Relaxed structures from a DFT study of SiH4 adsorbed on Co/Si-terminated CoSi(100) precovered with 3.4 CO per nm²

They can include metastable forms and reference structures, such as a clean host or a free molecule. Learned potentials proposed many of the starting structures, and made any amorphous part.

A slab (C4Co48H4O4Si49), relaxed in rev-vdW-DF2 with the first 48 atoms held:
109
Lattice="12.4992 0 0 -3.1248 9.3744 0 0 0 25" pbc="T T F"
Co 0 2.219 6
Co 6.25 2.219 6
Co 3.125 5.344 6
Co 9.374 5.344 6
Co 0 8.469 6
Co 6.25 8.469 6
Si 0.983 0 6.055
Si 7.232 0 6.055
Si 4.107 3.125 6.055
Si 10.357 3.125 6.055
Si 0.983 6.25 6.055
Si 7.232 6.25 6.055
Si 4.687 0.58 6.874
Si 10.937 0.58 6.874
Co 2.468 1.562 6.929
Co 8.718 1.562 6.929
Si 1.562 3.704 6.874
Si 7.812 3.704 6.874
Co -0.657 4.687 6.929
Co 5.593 4.687 6.929
Si -1.562 6.829 6.874
Si 4.687 6.829 6.874
Co 2.468 7.812 6.929
Co 8.718 7.812 6.929
Co 4.687 2.468 8.21
Co 10.937 2.468 8.21
Co 1.562 5.593 8.21
Co 7.812 5.593 8.21
Co -1.562 8.718 8.21
Co 4.687 8.718 8.21
Si 0.58 1.562 8.264
Si 6.829 1.562 8.264
Si 3.704 4.687 8.264
Si 9.954 4.687 8.264
Si 0.58 7.812 8.264
Si 6.829 7.812 8.264
Co 5.344 0 9.139
Co 11.594 0 9.139
Si 3.125 0.983 9.084
Si 9.374 0.983 9.084
Co 2.219 3.125 9.139
Co 8.469 3.125 9.139
Si 0 4.107 9.084
Si 6.25 4.107 9.084
Co -0.906 6.25 9.139
Co 5.344 6.25 9.139
Si 3.125 7.232 9.084
Si 9.374 7.232 9.084
Co 0.013 2.221 10.427
Co 6.259 2.222 10.422
Co 3.139 5.345 10.416
Co 9.385 5.333 10.413
Co 0.012 8.48 10.425
Co 6.269 8.477 10.425
Si 0.987 0.007 10.499
Si 7.239 0.011 10.49
Si 4.108 3.123 10.504
Si 10.359 3.127 10.498
Si 0.985 6.257 10.485
Si 7.236 6.25 10.486
Si 4.708 0.568 11.294
Si 10.951 0.559 11.304
Si 1.574 3.693 11.294
Si 7.826 3.692 11.294
Co -0.666 4.699 11.338
Co 5.587 4.69 11.344
Si -1.557 6.819 11.3
Si 4.706 6.816 11.288
Co 2.46 7.812 11.336
Co 8.736 7.779 11.295
Co 2.465 1.565 11.378
Co 8.714 1.565 11.36
Co 4.719 2.421 12.628
Co 10.978 2.462 12.611
Co 1.609 5.571 12.588
Co 7.855 5.572 12.596
Co -1.522 8.697 12.611
Co 4.728 8.687 12.585
Si 0.603 1.521 12.887
Si 6.852 1.487 12.875
Si 3.733 4.622 12.863
Si 9.966 4.638 12.877
Si 0.597 7.744 12.868
Si 6.856 7.761 12.867
Si 0.063 4.024 13.428
Si 6.317 4.005 13.43
Si 3.212 7.12 13.413
Si 9.432 7.173 13.436
Co 8.455 9.294 13.415
Si 3.204 0.85 13.5
Si 9.475 0.884 13.47
Co 8.473 3.007 13.559
Co 2.206 3.074 13.561
Co -0.883 6.116 13.568
Co 5.368 6.122 13.561
Co 2.266 9.22 13.553
H 2.288 3.777 14.911
H 2.826 0.554 15.211
C 8.583 3.128 15.307
C -0.772 6.268 15.309
C 5.494 6.277 15.302
C 2.401 9.322 15.293
Si 2.395 2.084 15.556
H 1.142 1.761 16.302
O 5.626 0.028 16.443
O 5.574 6.388 16.45
H 3.522 2.375 16.488
O 8.662 3.232 16.455
O -0.68 6.386 16.455

A slab (C4Co48H4O4Si49), relaxed in rev-vdW-DF2 with the first 48 atoms held:
109
Lattice="12.4992 0 0 -3.1248 9.3744 0 0 0 25" pbc="T T F"
Co 0 2.219 6
Co 6.25 2.219 6
Co 3.125 5.344 6
Co 9.374 5.344 6
Co 0 8.469 6
Co 6.25 8.469 6
Si 0.983 0 6.055
Si 7.232 0 6.055
Si 4.107 3.125 6.055
Si 10.357 3.125 6.055
Si 0.983 6.25 6.055
Si 7.232 6.25 6.055
Si 4.687 0.58 6.874
Si 10.937 0.58 6.874
Co 2.468 1.562 6.929
Co 8.718 1.562 6.929
Si 1.562 3.704 6.874
Si 7.812 3.704 6.874
Co -0.657 4.687 6.929
Co 5.593 4.687 6.929
Si -1.562 6.829 6.874
Si 4.687 6.829 6.874
Co 2.468 7.812 6.929
Co 8.718 7.812 6.929
Co 4.687 2.468 8.21
Co 10.937 2.468 8.21
Co 1.562 5.593 8.21
Co 7.812 5.593 8.21
Co -1.562 8.718 8.21
Co 4.687 8.718 8.21
Si 0.58 1.562 8.264
Si 6.829 1.562 8.264
Si 3.704 4.687 8.264
Si 9.954 4.687 8.264
Si 0.58 7.812 8.264
Si 6.829 7.812 8.264
Co 5.344 0 9.139
Co 11.594 0 9.139
Si 3.125 0.983 9.084
Si 9.374 0.983 9.084
Co 2.219 3.125 9.139
Co 8.469 3.125 9.139
Si 0 4.107 9.084
Si 6.25 4.107 9.084
Co -0.906 6.25 9.139
Co 5.344 6.25 9.139
Si 3.125 7.232 9.084
Si 9.374 7.232 9.084
Co 0.01 2.226 10.427
Co 6.259 2.226 10.429
Co 3.134 5.347 10.422
Co 9.391 5.345 10.416
Co 0.017 8.457 10.414
Co 6.264 8.476 10.42
Si 0.985 0.001 10.481
Si 7.237 0.015 10.491
Si 4.108 3.127 10.497
Si 10.358 3.128 10.507
Si 0.987 6.249 10.5
Si 7.238 6.256 10.484
Si 4.696 0.567 11.303
Si 10.955 0.57 11.291
Co 2.48 1.529 11.291
Si 1.572 3.684 11.303
Si 7.823 3.693 11.296
Co 5.58 4.699 11.347
Si -1.543 6.813 11.29
Si 4.703 6.823 11.289
Co 2.468 7.82 11.343
Co 8.716 7.814 11.333
Co 8.706 1.566 11.37
Co -0.656 4.684 11.364
Co 4.718 2.443 12.619
Co 10.955 2.421 12.622
Co 1.613 5.585 12.617
Co 7.859 5.572 12.585
Co -1.51 8.697 12.587
Co 4.729 8.697 12.592
Si 0.599 1.512 12.865
Si 6.841 1.504 12.882
Si 3.731 4.628 12.891
Si 9.983 4.617 12.871
Si 0.597 7.758 12.867
Si 6.85 7.752 12.856
Si 3.171 0.922 13.428
Co 2.197 3.043 13.413
Si 6.309 4.022 13.433
Si 3.215 7.134 13.427
Si 9.457 7.128 13.412
Si 9.449 0.852 13.491
Si 0.094 4.003 13.476
Co 8.514 9.23 13.54
Co 8.442 3.07 13.564
Co -0.895 6.135 13.559
Co 5.376 6.131 13.566
Co 2.238 9.221 13.576
H 8.543 3.78 14.911
H 9.077 0.556 15.213
C -0.772 6.267 15.304
C 5.516 6.291 15.304
C 2.186 9.259 15.326
C 8.67 9.335 15.278
Si 8.688 2.095 15.561
O 11.904 0.035 16.427
H 7.464 1.807 16.361
H 9.855 2.383 16.443
O 5.633 6.424 16.447
O -0.687 6.379 16.451
O 2.127 9.275 16.481

A slab (C4Co48H4O4Si49), relaxed in rev-vdW-DF2 with the first 48 atoms held:
109
Lattice="12.4992 0 0 -3.1248 9.3744 0 0 0 25" pbc="T T F"
Co 0 2.219 6
Co 6.25 2.219 6
Co 3.125 5.344 6
Co 9.374 5.344 6
Co 0 8.469 6
Co 6.25 8.469 6
Si 0.983 0 6.055
Si 7.232 0 6.055
Si 4.107 3.125 6.055
Si 10.357 3.125 6.055
Si 0.983 6.25 6.055
Si 7.232 6.25 6.055
Si 4.687 0.58 6.874
Si 10.937 0.58 6.874
Co 2.468 1.562 6.929
Co 8.718 1.562 6.929
Si 1.562 3.704 6.874
Si 7.812 3.704 6.874
Co -0.657 4.687 6.929
Co 5.593 4.687 6.929
Si -1.562 6.829 6.874
Si 4.687 6.829 6.874
Co 2.468 7.812 6.929
Co 8.718 7.812 6.929
Co 4.687 2.468 8.21
Co 10.937 2.468 8.21
Co 1.562 5.593 8.21
Co 7.812 5.593 8.21
Co -1.562 8.718 8.21
Co 4.687 8.718 8.21
Si 0.58 1.562 8.264
Si 6.829 1.562 8.264
Si 3.704 4.687 8.264
Si 9.954 4.687 8.264
Si 0.58 7.812 8.264
Si 6.829 7.812 8.264
Co 5.344 0 9.139
Co 11.594 0 9.139
Si 3.125 0.983 9.084
Si 9.374 0.983 9.084
Co 2.219 3.125 9.139
Co 8.469 3.125 9.139
Si 0 4.107 9.084
Si 6.25 4.107 9.084
Co -0.906 6.25 9.139
Co 5.344 6.25 9.139
Si 3.125 7.232 9.084
Si 9.374 7.232 9.084
Co 0.009 2.226 10.429
Co 6.259 2.226 10.427
Co 3.141 5.344 10.417
Co 9.384 5.347 10.422
Co 0.015 8.476 10.42
Co 6.266 8.457 10.414
Si 0.987 0.016 10.491
Si 7.235 0.001 10.482
Si 4.108 3.127 10.507
Si 10.358 3.127 10.498
Si 7.237 6.249 10.5
Si 0.988 6.256 10.484
Si 4.705 0.57 11.292
Si 10.945 0.567 11.303
Co 8.73 1.528 11.291
Si 1.573 3.692 11.296
Si 7.822 3.684 11.303
Co -0.669 4.699 11.347
Si -1.546 6.823 11.289
Si 4.707 6.813 11.29
Co 2.466 7.814 11.333
Co 8.717 7.82 11.343
Co 2.457 1.566 11.37
Co 5.594 4.684 11.364
Co 4.705 2.421 12.621
Co 10.968 2.443 12.62
Co 1.608 5.572 12.586
Co 7.862 5.585 12.618
Co -1.521 8.697 12.592
Co 4.74 8.696 12.587
Si 0.592 1.504 12.882
Si 6.849 1.512 12.864
Si 3.732 4.616 12.869
Si 9.981 4.628 12.891
Si 0.6 7.752 12.857
Si 6.846 7.756 12.87
Si 9.421 0.921 13.429
Co 8.447 3.042 13.412
Si 0.059 4.023 13.434
Si 3.207 7.128 13.411
Si 9.464 7.134 13.426
Si 3.2 0.852 13.491
Si 6.344 4.002 13.475
Co 2.265 9.23 13.54
Co 2.193 3.07 13.564
Co -0.874 6.131 13.567
Co 5.352 6.132 13.559
Co 8.488 9.221 13.576
H 2.293 3.778 14.912
H 2.829 0.555 15.213
C 5.458 6.249 15.307
C -0.742 6.293 15.305
C 2.425 9.337 15.278
C 8.438 9.256 15.326
Si 2.439 2.094 15.562
O 5.662 0.038 16.426
H 1.215 1.804 16.361
H 3.605 2.381 16.443
O -0.634 6.429 16.448
O 5.525 6.345 16.457
O 8.383 9.268 16.481

A slab (C4Co48H4O4Si49), relaxed in rev-vdW-DF2 with the first 48 atoms held:
109
Lattice="12.4992 0 0 -3.1248 9.3744 0 0 0 25" pbc="T T F"
Co 0 2.219 6
Co 6.25 2.219 6
Co 3.125 5.344 6
Co 9.374 5.344 6
Co 0 8.469 6
Co 6.25 8.469 6
Si 0.983 0 6.055
Si 7.232 0 6.055
Si 4.107 3.125 6.055
Si 10.357 3.125 6.055
Si 0.983 6.25 6.055
Si 7.232 6.25 6.055
Si 4.687 0.58 6.874
Si 10.937 0.58 6.874
Co 2.468 1.562 6.929
Co 8.718 1.562 6.929
Si 1.562 3.704 6.874
Si 7.812 3.704 6.874
Co -0.657 4.687 6.929
Co 5.593 4.687 6.929
Si -1.562 6.829 6.874
Si 4.687 6.829 6.874
Co 2.468 7.812 6.929
Co 8.718 7.812 6.929
Co 4.687 2.468 8.21
Co 10.937 2.468 8.21
Co 1.562 5.593 8.21
Co 7.812 5.593 8.21
Co -1.562 8.718 8.21
Co 4.687 8.718 8.21
Si 0.58 1.562 8.264
Si 6.829 1.562 8.264
Si 3.704 4.687 8.264
Si 9.954 4.687 8.264
Si 0.58 7.812 8.264
Si 6.829 7.812 8.264
Co 5.344 0 9.139
Co 11.594 0 9.139
Si 3.125 0.983 9.084
Si 9.374 0.983 9.084
Co 2.219 3.125 9.139
Co 8.469 3.125 9.139
Si 0 4.107 9.084
Si 6.25 4.107 9.084
Co -0.906 6.25 9.139
Co 5.344 6.25 9.139
Si 3.125 7.232 9.084
Si 9.374 7.232 9.084
Co 0.018 2.224 10.422
Co 6.256 2.228 10.425
Co 3.139 5.344 10.423
Co 9.392 5.351 10.418
Co 0.006 8.455 10.418
Co 6.263 8.472 10.42
Si 7.234 0.01 10.487
Si 4.11 3.128 10.5
Si 10.363 3.138 10.488
Si 0.985 6.25 10.497
Si 7.241 6.259 10.492
Si -2.145 9.365 10.495
Si 4.691 0.569 11.3
Si 10.95 0.571 11.287
Co 2.481 1.522 11.297
Co 8.7 1.574 11.334
Si 1.578 3.681 11.301
Si 7.83 3.697 11.293
Si -1.55 6.81 11.31
Si 4.703 6.821 11.291
Co 2.463 7.82 11.338
Co -0.653 4.683 11.355
Co 5.592 4.699 11.352
Co 8.713 7.812 11.357
Co 4.724 2.445 12.624
Co 10.965 2.446 12.583
Co 1.617 5.584 12.61
Co 7.869 5.567 12.6
Co -1.536 8.686 12.619
Co 4.729 8.696 12.596
Si 0.598 1.517 12.859
Si 6.843 1.491 12.868
Si 3.733 4.627 12.89
Si 9.984 4.625 12.878
Si 0.589 7.771 12.858
Si 6.846 7.751 12.869
Si 3.171 0.914 13.437
Si 9.442 0.889 13.407
Co 2.202 3.04 13.412
Si 6.328 4.013 13.43
Si 3.208 7.137 13.424
Si 0.103 3.995 13.466
Co -0.854 6.12 13.546
Si 9.418 7.138 13.511
Co 8.466 9.285 13.54
Co 8.476 2.989 13.576
Co 5.374 6.125 13.57
Co 2.24 9.23 13.564
H -0.106 6.233 14.875
H 9.185 6.777 15.244
C 11.689 0.103 15.278
C 8.516 3.022 15.328
C 5.484 6.262 15.313
C 2.297 9.356 15.312
Si -1.767 6.385 15.564
O 11.75 0.248 16.424
H 10.464 5.178 16.398
H -1.448 7.568 16.416
O 5.462 0.074 16.463
O 8.52 3.029 16.484
O 5.576 6.377 16.46

A slab (C4Co48H4O4Si49), relaxed in rev-vdW-DF2 with the first 48 atoms held:
109
Lattice="12.4992 0 0 -3.1248 9.3744 0 0 0 25" pbc="T T F"
Co 0 2.219 6
Co 6.25 2.219 6
Co 3.125 5.344 6
Co 9.374 5.344 6
Co 0 8.469 6
Co 6.25 8.469 6
Si 0.983 0 6.055
Si 7.232 0 6.055
Si 4.107 3.125 6.055
Si 10.357 3.125 6.055
Si 0.983 6.25 6.055
Si 7.232 6.25 6.055
Si 4.687 0.58 6.874
Si 10.937 0.58 6.874
Co 2.468 1.562 6.929
Co 8.718 1.562 6.929
Si 1.562 3.704 6.874
Si 7.812 3.704 6.874
Co -0.657 4.687 6.929
Co 5.593 4.687 6.929
Si -1.562 6.829 6.874
Si 4.687 6.829 6.874
Co 2.468 7.812 6.929
Co 8.718 7.812 6.929
Co 4.687 2.468 8.21
Co 10.937 2.468 8.21
Co 1.562 5.593 8.21
Co 7.812 5.593 8.21
Co -1.562 8.718 8.21
Co 4.687 8.718 8.21
Si 0.58 1.562 8.264
Si 6.829 1.562 8.264
Si 3.704 4.687 8.264
Si 9.954 4.687 8.264
Si 0.58 7.812 8.264
Si 6.829 7.812 8.264
Co 5.344 0 9.139
Co 11.594 0 9.139
Si 3.125 0.983 9.084
Si 9.374 0.983 9.084
Co 2.219 3.125 9.139
Co 8.469 3.125 9.139
Si 0 4.107 9.084
Si 6.25 4.107 9.084
Co -0.906 6.25 9.139
Co 5.344 6.25 9.139
Si 3.125 7.232 9.084
Si 9.374 7.232 9.084
Co 0.009 2.226 10.429
Co 6.259 2.226 10.427
Co 3.141 5.345 10.417
Co 9.383 5.347 10.422
Co 0.014 8.476 10.42
Co 6.266 8.457 10.414
Si 0.987 0.015 10.491
Si 7.235 0 10.482
Si 4.108 3.127 10.507
Si 10.358 3.127 10.497
Si 7.236 6.249 10.5
Si 0.988 6.256 10.484
Si 4.704 0.57 11.291
Si 10.945 0.566 11.303
Co 8.729 1.528 11.291
Si 1.573 3.692 11.296
Si 7.822 3.683 11.303
Co -0.669 4.699 11.346
Si -1.547 6.822 11.289
Si 4.707 6.813 11.29
Co 2.466 7.814 11.334
Co 8.717 7.82 11.344
Co 2.456 1.565 11.37
Co 5.594 4.684 11.364
Co 4.705 2.421 12.621
Co 10.967 2.443 12.619
Co 1.608 5.572 12.585
Co 7.862 5.584 12.618
Co -1.522 8.696 12.593
Co 4.739 8.696 12.588
Si 0.591 1.503 12.881
Si 6.848 1.511 12.865
Si 3.732 4.616 12.868
Si 9.98 4.627 12.89
Si 0.599 7.751 12.858
Si 6.845 7.755 12.871
Si 9.42 0.921 13.428
Co 8.446 3.042 13.412
Si 0.059 4.021 13.432
Si 3.206 7.129 13.412
Si 9.464 7.133 13.427
Si 3.198 0.853 13.489
Si 6.344 4.002 13.475
Co 2.263 9.231 13.541
Co 2.193 3.068 13.564
Co -0.875 6.129 13.566
Co 5.351 6.131 13.56
Co 8.487 9.221 13.576
H 2.296 3.777 14.912
H 2.823 0.557 15.216
C 5.447 6.237 15.308
C -0.741 6.273 15.306
C 2.417 9.34 15.279
C 8.431 9.257 15.326
Si 2.436 2.096 15.563
O 5.649 0.044 16.428
H 1.208 1.811 16.36
H 3.601 2.384 16.447
O 5.505 6.324 16.459
O -0.629 6.392 16.451
O 8.368 9.271 16.481

A slab (C4Co48H4O4Si49), relaxed in rev-vdW-DF2 with the first 48 atoms held:
109
Lattice="12.4992 0 0 -3.1248 9.3744 0 0 0 27.5" pbc="T T F"
Co 0 2.219 6
Co 6.25 2.219 6
Co 3.125 5.344 6
Co 9.374 5.344 6
Co 0 8.469 6
Co 6.25 8.469 6
Si 0.983 0 6.055
Si 7.232 0 6.055
Si 4.107 3.125 6.055
Si 10.357 3.125 6.055
Si 0.983 6.25 6.055
Si 7.232 6.25 6.055
Si 4.687 0.58 6.874
Si 10.937 0.58 6.874
Co 2.468 1.562 6.929
Co 8.718 1.562 6.929
Si 1.562 3.704 6.874
Si 7.812 3.704 6.874
Co -0.657 4.687 6.929
Co 5.593 4.687 6.929
Si -1.562 6.829 6.874
Si 4.687 6.829 6.874
Co 2.468 7.812 6.929
Co 8.718 7.812 6.929
Co 4.687 2.468 8.21
Co 10.937 2.468 8.21
Co 1.562 5.593 8.21
Co 7.812 5.593 8.21
Co -1.562 8.718 8.21
Co 4.687 8.718 8.21
Si 0.58 1.562 8.264
Si 6.829 1.562 8.264
Si 3.704 4.687 8.264
Si 9.954 4.687 8.264
Si 0.58 7.812 8.264
Si 6.829 7.812 8.264
Co 5.344 0 9.138
Co 11.594 0 9.138
Si 3.125 0.983 9.084
Si 9.374 0.983 9.084
Co 2.219 3.125 9.138
Co 8.469 3.125 9.138
Si 0 4.107 9.084
Si 6.25 4.107 9.084
Co -0.906 6.25 9.138
Co 5.344 6.25 9.138
Si 3.125 7.232 9.084
Si 9.374 7.232 9.084
Co 0.013 2.23 10.432
Co 6.262 2.23 10.433
Co 3.138 5.347 10.423
Co 9.388 5.347 10.423
Co 0.012 8.459 10.414
Co 6.262 8.46 10.413
Si 0.983 0.004 10.485
Si 7.232 0.004 10.483
Si 4.111 3.132 10.5
Si 10.361 3.132 10.499
Si 0.987 6.251 10.499
Si 7.237 6.251 10.498
Si 4.694 0.57 11.303
Si 10.944 0.57 11.302
Co 2.479 1.53 11.295
Co 8.728 1.531 11.294
Si 1.578 3.687 11.305
Si 7.827 3.687 11.305
Si -1.545 6.819 11.293
Si 4.704 6.819 11.293
Co 2.465 7.82 11.339
Co 8.715 7.821 11.338
Co -0.655 4.691 11.365
Co 5.593 4.692 11.366
Co 4.718 2.448 12.616
Co 10.968 2.448 12.614
Co 1.619 5.59 12.616
Co 7.869 5.59 12.614
Co -1.514 8.704 12.593
Co 4.736 8.705 12.59
Si 0.601 1.508 12.87
Si 6.851 1.511 12.868
Si 3.738 4.627 12.89
Si 9.986 4.627 12.882
Si 0.598 7.766 12.866
Si 6.847 7.767 12.859
Si 3.183 0.921 13.435
Si 9.43 0.921 13.432
Co 2.203 3.044 13.418
Co 8.452 3.046 13.42
Si 3.211 7.148 13.429
Si 9.458 7.149 13.428
Si 0.103 4.015 13.474
Si 6.351 4.018 13.477
Co -0.886 6.142 13.558
Co 5.368 6.147 13.557
Co 2.247 9.242 13.561
Co 8.49 9.24 13.564
C 5.469 0.015 15.306
C 11.677 0.014 15.312
C -0.795 6.257 15.307
C 5.506 6.292 15.301
O 5.622 6.429 16.442
O 5.542 0.124 16.454
O 11.714 0.121 16.461
O -0.728 6.36 16.455
H 6.662 3.294 17.247
Si 6.433 2.987 18.693
H 5.069 2.414 18.855
H 7.46 2.009 19.151
H 6.548 4.247 19.478

A slab (C4Co48H4O4Si49), relaxed in rev-vdW-DF2 with the first 48 atoms held:
109
Lattice="12.4992 0 0 -3.1248 9.3744 0 0 0 27.5" pbc="T T F"
Co 0 2.219 6
Co 6.25 2.219 6
Co 3.125 5.344 6
Co 9.374 5.344 6
Co 0 8.469 6
Co 6.25 8.469 6
Si 0.983 0 6.055
Si 7.232 0 6.055
Si 4.107 3.125 6.055
Si 10.357 3.125 6.055
Si 0.983 6.25 6.055
Si 7.232 6.25 6.055
Si 4.687 0.58 6.874
Si 10.937 0.58 6.874
Co 2.468 1.562 6.929
Co 8.718 1.562 6.929
Si 1.562 3.704 6.874
Si 7.812 3.704 6.874
Co -0.657 4.687 6.929
Co 5.593 4.687 6.929
Si -1.562 6.829 6.874
Si 4.687 6.829 6.874
Co 2.468 7.812 6.929
Co 8.718 7.812 6.929
Co 4.687 2.468 8.21
Co 10.937 2.468 8.21
Co 1.562 5.593 8.21
Co 7.812 5.593 8.21
Co -1.562 8.718 8.21
Co 4.687 8.718 8.21
Si 0.58 1.562 8.264
Si 6.829 1.562 8.264
Si 3.704 4.687 8.264
Si 9.954 4.687 8.264
Si 0.58 7.812 8.264
Si 6.829 7.812 8.264
Co 5.344 0 9.138
Co 11.594 0 9.138
Si 3.125 0.983 9.084
Si 9.374 0.983 9.084
Co 2.219 3.125 9.138
Co 8.469 3.125 9.138
Si 0 4.107 9.084
Si 6.25 4.107 9.084
Co -0.906 6.25 9.138
Co 5.344 6.25 9.138
Si 3.125 7.232 9.084
Si 9.374 7.232 9.084
Co 0.013 2.23 10.432
Co 6.262 2.23 10.431
Co 3.139 5.346 10.423
Co 9.388 5.346 10.423
Co 0.013 8.459 10.413
Co 6.262 8.459 10.413
Si 0.983 0.003 10.484
Si 7.232 0.003 10.484
Si 4.112 3.131 10.499
Si 10.361 3.131 10.499
Si 0.988 6.25 10.498
Si 7.237 6.25 10.498
Si 4.695 0.569 11.303
Si 10.944 0.569 11.302
Co 2.479 1.53 11.294
Co 8.729 1.53 11.295
Si 1.577 3.686 11.305
Si 7.826 3.685 11.305
Si -1.545 6.819 11.292
Si 4.704 6.818 11.293
Co 2.466 7.818 11.34
Co 8.715 7.819 11.339
Co -0.655 4.691 11.368
Co 5.594 4.691 11.368
Co 4.718 2.447 12.615
Co 10.968 2.447 12.615
Co 1.621 5.589 12.615
Co 7.87 5.589 12.614
Co -1.514 8.704 12.592
Co 4.735 8.704 12.592
Si 0.6 1.508 12.868
Si 6.85 1.507 12.871
Si 3.737 4.626 12.888
Si 9.986 4.625 12.886
Si 0.597 7.764 12.859
Si 6.847 7.766 12.858
Si 3.181 0.921 13.433
Si 9.432 0.921 13.433
Co 2.201 3.043 13.418
Co 8.451 3.043 13.418
Si 3.212 7.145 13.431
Si 9.461 7.146 13.428
Si 0.104 4.015 13.475
Si 6.354 4.015 13.475
Co -0.883 6.143 13.557
Co 5.368 6.144 13.558
Co 2.243 9.236 13.564
Co 8.494 9.238 13.562
C 11.706 0.006 15.309
C -0.757 6.291 15.303
C 5.509 6.302 15.302
C 2.309 9.367 15.313
O -0.652 6.431 16.444
O 5.63 6.449 16.441
O 5.473 0.086 16.463
O 11.768 0.109 16.457
H 2.671 6.109 17.665
Si 2.579 6.717 19.026
H 3.449 7.924 19.084
H 1.165 7.1 19.294
H 3.032 5.721 20.037
